Crystal  Space group  Theory  Result
NiKPO4  R-3  r²SCAN+U  electron eff. mass (ab plane) 35 m_0
Sn2LiF5  Cc  r²SCAN  effective electron mass in the b direction 0.56 m_0; me* (10° from a*) 0.69 m_0; electron effective mass me* at 10° from c 1.2 m_0
YHCl2  P63/mmc  r²SCAN+rVV10  electron eff. mass (ab plane) 2.0 m_0; electron effective mass me* along the c direction 3.6 m_0
Ta2Ba2S7  C2/m  r²SCAN+rVV10  electron effective mass me* at 25° from c 0.80 m_0; effective electron mass in the b direction 2.3 m_0; conduction-band effective mass along the [101] axis 2.6 m_0
ScPO4  Cmcm  r²SCAN  electron effective mass me* along the c direction 1.0 m_0; electron effective mass along a 1.5 m_0; effective electron mass in the b direction 2.5 m_0
CoCdLi2F6  R3  r²SCAN+U  electron eff. mass (ab plane) 0.58 m_0; electron effective mass me* along the c direction 0.57 m_0
PuTiCl6  C2/m  r²SCAN+U+rVV10  electron m* at 12° relative to [10−1] 1.9 m_0; electron m* at 13° relative to [101] 11 m_0; effective electron mass in the b direction 18 m_0
Mo2NiPbO8  P-3m1  r²SCAN+U  electron eff. mass (ab plane) 1.6 m_0; electron effective mass me* along the c direction 16 m_0
Cu3Sr2O5  Cmmm  r²SCAN  electron effective mass along a 1.3 m_0; effective electron mass in the b direction 7.9 m_0; electron effective mass me* along the c direction 22 m_0
CuLaO3  Pbcm  r²SCAN  electron effective mass me* along the c direction 1.4 m_0; electron effective mass along a 4.4 m_0; effective electron mass in the b direction 9.4 m_0
C8H9F8N4NiSb  P4/nmm  r²SCAN+rVV10  electron eff. mass (ab plane) 2.5 m_0
NpHBr2  P63/mmc  r²SCAN+rVV10  electron eff. mass (ab plane) 18 m_0